{"compound": "orthorhombic LuLaO3", "method": "r2SCAN", "conduction-band effective mass [mₑ]": 3.00}
{"compound": "HgLi4Sb2", "space_group": "No. 166", "method": "r2SCAN+rVV10", "conduction-band effective mass [mₑ]": 0.42}